Simulation summary

Calculations on a neutral vacancy on the Sn sublattice (4-fold site) in ZrSn2GeO8 [I-4] (24-atom simulation cell) with PBE yield an average outward breathing displacement of the defect's nearest neighbours of 0.103 angstrom and a maximum host-atom displacement Δr_max of 0.204 angstrom.

Calculations on WZrS2Te2 [P-6m2] with rev-vdW-DF2 yield a N(E) within ~0.4 eV of E_F of 0.519 states/eV per atom.

With MACE-MPA-0 (machine-learned potential), we obtain for a (110)-oriented surface of chalcopyrite copper indium diselenide (film thickness 8.2 Å) a surface energy of 0.35 J m-2.

Calculations on ordered Mg0.25Zn0.75O [Pm] with rSCAN (remark: doubtful: it includes the strain energy of another functional's geometry) yield an E_f of -2.00 eV atom⁻¹.